DFT results

| Crystal | Space group | Case | Functional | Remark | Hole conductivity effective mass (directional harmonic mean) [m_e] |
|---|---|---|---|---|---|
| AlCl3 (aluminium trichloride) | R-3 | two-dimensional structure, 2 layers thick | r2SCAN+D3(BJ) | doubtful | 1.986 |
| MgGa2Se3Te | C2 | - | PBEsol | - | 0.327 |